DFT results

crystal  space group  system  functional  remark  density of states within about 0.4 eV of the Fermi energy [states/eV per atom]
Ba2FeCu3Ga10  Cm, monoclinic  pressurized to 10 GPa  r²SCAN+rVV10+SOC  -  0.331
Y12AlSn3  P4/mmm, tetragonal  -  DFT-HSE06  -  1.059
CeY3Rh4P4  C2, monoclinic  (001) biaxial strain, ε = +1%  DFT-HSE06  doubtful: the average over energy may be far from the value at the Fermi level itself, and can even change the other way  0.431
AgCuIn  P-6m2, hexagonal  -  DFT (LDA)  -  0.250